DFT-PBE run on tetragonal KBiZr₂O₆ in P4/mmm finished: mean electron mass = 0.45 electron masses
GFN1-xTB (tight binding) run on ordered W₀.₅Mo₀.₅Se₂, 2D sheet, +1% in-plane biaxial strain finished: mean electron mass = 0.54 electron masses
DFT-PBE run on Mg4SnSiO8 in C2/m finished: mean electron mass = 0.33 electron masses
DFT-PBEsol run on tetragonal KLaTi₂O₆ in P4/mmm, [100]–[001] shear strain: +3.6% finished: mean electron mass = 0.60 electron masses
DFT (LDA) run on half-Heusler TaFeSb in F-43m, -0.5% biaxial strain in the (001) plane (remark: doubtful) finished: mean electron mass = 0.32 electron masses
PBEsol+D3(BJ) run on AgAlO2 in P63/mmc, +1.5% biaxial strain in the (0001) plane finished: mean electron mass = 0.50 electron masses
DFT-PBE run on scandium chloride, 2D sheet, constrained to the FeCl₃ lattice finished: mean electron mass = 1.71 electron masses
DFT-PBE run on monoclinic Y₃Sc₂AlN₆ in Cm (remark: doubtful: the gap is so narrow that the bands may be inverted) finished: mean electron mass = 0.20 electron masses
DFT-PBE run on cubic ordered Cd₀.₅Zn₀.₅Ga₂O₄ in F4̄3m finished: mean electron mass = 0.22 electron masses
DFT-PBE run on MgZn3Sn2Si2N8 in C2, +2.4% uniaxial strain along [100], other dimensions held finished: mean electron mass = 0.18 electron masses
DFT-r2SCAN run on Sr2ZrTiO6 in I4/m, -2.25% uniaxial strain along [110] (remark: doubtful) finished: mean electron mass = 0.82 electron masses
DFT-r2SCAN run on orthorhombic yttrium orthoaluminate in Imma finished: mean electron mass = 0.77 electron masses
PW91 run on rhombohedral zinc metastannate in R3c, (0001) in-plane biaxial strain of -3.6% finished: mean electron mass = 0.20 electron masses
vdW-DF run on tetragonal Sr₃HfTi₂O₉ in P4/mmm, at 5 GPa finished: mean electron mass = 0.63 electron masses
r²SCAN+D3(BJ) run on alpha-lithium oxide finished: mean electron mass = 0.51 electron masses
DFT-PBEsol run on orthorhombic HgMg₂SeTe₂ in Imm2 finished: mean electron mass = 0.11 electron masses